Computed values

| compound | symmetry | system | functional | result |
|---|---|---|---|---|
| monoclinic zinc metatitanate | C2/m | (010)-oriented surface | r2SCAN | γ$_{surf}$ 0.92 J/m² |
| NaSc24Sb6N21 | P-31m | - | r2SCAN | E$_{form}$ -1.86 eV atom⁻¹ |
| Mg11Mo12O48 | P-1 | - | r2SCAN+U | incompressibility 55 GPa |
| NaBa2SrCdAsS3 | R3m | - | r2SCAN | incompressibility 45 GPa |